SrBaH4 (101) (P4/mmm, #123), 10.6-Å-thick slab | PET-OMat-S (machine-learned potential) | surface energy per unit area 0.3 J m⁻²
delafossite CuInO2, Sn at the In position (SnIn), 1 of 7 replaced | MACE-MPA-0 (machine-learned potential) | substitution energy E_sub 0.1 eV
Cd2Hg2SeTe3 (R3m, #160), Al at the Hg position (AlHg) (next to 4 Te), 1 of 8 replaced | PBE | substitution energy E_sub -0.4 eV
Th2S3-type Ti2O3 (Pnma) | PBEsol | formation energy per atom -3.0 eV per atom [lab value: Ti2O3 (R-3c): formation enthalpy = -1520.8 kJ/mol (298 K)]
TaNb3 (110) (Fm-3m, #225), 11.7-Å-thick slab | r²SCAN | DOS near E_F (about ±0.2 eV) 1.383 states/eV per atom
BN (P-6m2, #187), 2D form, layer count 2 | rev-vdW-DF2 (remark: doubtful) | CBM depth below vacuum 1.6 eV [lab value: BN (cubic, F-43m): electron affinity = -0.3 eV]
InGaAs2 (P3m1), (11-20) surface, 6.3 Å film | r²SCAN+D4 (remark: doubtful: it includes the strain energy of another functional's geometry) | surface energy per unit area 0.7 J m⁻²
InSbTe3 (R3m, #160) | LDA (remark: doubtful) | DOS near E_F (about ±0.2 eV) 0.196 states/eV per atom
Bi2Sb2Te5Se, 2D form | LAK | calculated band-gap energy 1.1 eV
cubic perovskite KNiF3, Tl at the K position (TlK), 1 of 6 replaced | PBEsol | a 3.988 Å | mean dopant-site bond length (CN = 12) 2.854 Å | ΔV_atom/V_atom 0.915 %
Mn2SiGe (001) (P21, #4), 9.2-Å-thick slab | r²SCAN | total magnetic moment per atom 1.3 μB/atom
TiSiO4 (P2) | LDA | calculated band-gap energy 4.0 eV